Computed values

Compound	Space group	Functional	Remark	Result
AgNa₂Cl₃	P3̄m1	DFT-LDA	-	Debye temperature from elastic constants 253.7 K
AuNi₂VS₄	P4̄2m	HSE06 hybrid DFT	doubtful	theoretical bandgap 0.76 eV